Computed values

compound & space group & theory & remark & result \\
\hline
pyrochlore Lu$_2$V$_2$O$_7$ & - & a learned potential, harmonic, on a structure that the potential relaxed and DFT didn't & - & lowest Γ-point optical phonon frequency from a machine-learned potential (negative if imaginary) -54 cm^-1; ω$_{max}$(Γ) (MLIP, no LO-TO splitting) 788 cm^-1; lowest phonon frequency at cell-doubling wavevectors from a machine-learning potential (negative if imaginary) -54 cm^-1; imaginary soft-mode frequency from an ML potential (most negative value, 0 if none) -54 cm^-1; highest phonon frequency from a machine-learned interatomic potential 809 cm^-1 \\
LiAg2Al & Fm-3m & r²SCAN & - & E$_f$ -0.2 eV per atom \\
TlBS$_3$ & P2$_1$/c, No. 14 & r²SCAN & - & E$_f$ -0.5 eV per atom \\
CaAl$_5$ & P6/mmm, No. 191 & r²SCAN & - & E$_f$ -0.1 eV per atom \\
SbO(PO$_4$) & C2/c, No. 15 & HSE & - & optical dielectric constant 2.91; frequency of the lowest Γ-point optical mode 56 cm^-1; highest Γ-point phonon frequency including LO–TO splitting 1224 cm^-1 \\
LaYTe3 & Pnma & r²SCAN & - & compression modulus 54 GPa \\
MnFeAl(10-13) surface & P6$_3$/mmc, No. 194 & r²SCAN & perhaps lowered by a distortion & surface energy 1.9 J/m^2 \\
Gd$_2$InSbO$_7$(011) surface & Imma, No. 74 & r²SCAN & may be polar & surface energy 1.3 J/m^2 \\